First-principles data

HSE06 on r2SCAN geometries predicts that an O atom (neighbours Zn at 1.90 Å (which has 4 O), Zn at 2.01 Å (4 O), In at 2.09 Å (5 O), In at 2.12 Å (6 O); 3.67 Å from the defect) at an O vacancy holding one H (charge +1; as H on metal; the missing O was bonded to 2 Ga and 2 Zn; nearest metals Zn at 1.7 Å, Ga at 1.7 Å, Ga at 2.3 Å, Zn at 2.6 Å and Zn at 3.6 Å) in InGaZnO₄ in the amorphous phase (remark: such values missed their lab check; a learned potential made the glass) has a quadrupole coupling C_Q of ¹⁷O of 1.20 MHz and a field-gradient asymmetry η of 0.84.